Task: estimate the transition-state theory on ωB97M-V//r2SCAN+rVV10 result for H2 adsorbed on a full inhibitor layer of methanethiol (bound by MeSH + OH* → CH3S* + H2O; 4.5 per nm²) on amorphous Al2O3 with 7.2 OH/nm² (1.11 nm² slab cell, gas phase at 10 Pa) (remark: r2SCAN+rVV10 missed its lab check on layers' densities and losses; one patch of a glass that a learned potential made; the slab has a lower form).
Answer: log10 θ_mol,eq (fractional, non-reactive) at 250 °C -7.4

Q: What does transition-state theory on optB88-vdW//r2SCAN+rVV10 give for bis(ethylcyclopentadienyl)ruthenium adsorbed on a full inhibitor layer of HCOOH (bound by HCOOH + OH* → CHO2* + H2O; 4.1 per nm²), less one molecule per cell, on amorphous SiO2 with 4.1 OH/nm² (1.45 nm² slab cell, gas phase at 10 Pa) (remark: not checked against measurements; one patch of a glass that a learned potential made; the slab has a lower form; with estimated vibrations)?
A: The log10 θ_mol,eq (fractional, non-reactive) at 250 °C is -5.3.

Q: What does transition-state theory on optB88-vdW//r2SCAN+rVV10 give for dimethylbis(methylcyclopentadienyl)hafnium adsorbed on a full inhibitor layer of (dimethylamino)trimethylsilane (bound by SiMe3(NMe2) + H* → SiC3H9* + C2H7N; 2.5 per nm²) on amorphous HfO2 with 6.7 OH/nm² (1.19 nm² slab cell, gas phase at 10 Pa) (remark: not checked against measurements; one patch of a glass that a learned potential made; with estimated vibrations)?
A: The log10 θ_mol,eq (fractional, non-reactive) at 250 °C is -5.6.

Task: estimate the transition-state theory on optB88-vdW//r2SCAN+rVV10 result for HfCl4 adsorbed on a full inhibitor layer of ethanol (bound by EtOH → C2H5O* + ½ H2; 6.7 per nm²), less one molecule per cell, on clean (100)-oriented TiN surface (1.78 nm² slab cell, gas phase at 10 Pa) (remark: not checked against measurements; it binds more strongly between the inhibitors; with estimated vibrations).
Answer: log10 θ_mol,eq (fractional, non-reactive) at 250 °C -6.9

Q: What does transition-state theory on HSE06-D3(BJ)//r2SCAN+rVV10 give for MoO2Cl2 adsorbed on a full inhibitor layer of 1,2,4-triazole (bound by triazole + NH2* → C2H2N3* + NH3; 3.4 per nm²) on amorphous Si3N4 with 4.3 NH2 and 4.3 NH per nm² (1.16 nm² cell, gas at 10 Pa) (remark: not checked against measurements; one patch of a glass that a learned potential made; the slab has a lower form; with estimated vibrations)?
A: The log10 θ_mol,eq (fractional, non-reactive) at 400 °C is -3.7.

Task: estimate the transition-state theory on rev-vdW-DF2//r2SCAN+rVV10 result for tetrakis(dimethylamido)molybdenum adsorbed on a full inhibitor layer of aniline (bound by aniline → C6H6N* + ½ H2; 2.6 per nm²), less one molecule per cell, on bare molybdenum(110) (1.54 nm² slab cell, gas phase at 10 Pa) (remark: not checked against measurements; its electronic state is in doubt; with estimated vibrations).
Answer: log10 θ_mol,eq (fractional, non-reactive) at 250 °C -7.5

Q: What does transition-state theory on rev-vdW-DF2//r2SCAN+rVV10 give for bis(cyclopentadienyl)dimethylhafnium adsorbed on a full inhibitor layer of bis(dimethylamino)dimethylsilane (bound by SiMe2(NMe2)2 → SiC4H12N* + C2H6N*; 1.3 per nm²), less one molecule per cell, on bare tungsten(110) (1.48 nm² slab cell, gas phase at 10 Pa) (remark: not checked against measurements; with estimated vibrations)?
A: The log10 θ_mol,eq (fractional, non-reactive) at 250 °C is -0.1.

Q: What does transition-state theory on rev-vdW-DF2//r2SCAN+rVV10 give for tetrakis(dimethylamido)hafnium adsorbed on a full inhibitor layer of butanethiol (bound by BuSH → C4H9S* + ½ H2; 5.6 per nm²), less one molecule per cell, on bare Cu(110) (1.08 nm² cell, gas at 10 Pa) (remark: not checked against measurements; with estimated vibrations)?
A: The log10 θ_mol,eq (fractional, non-reactive) at 250 °C is -9.7.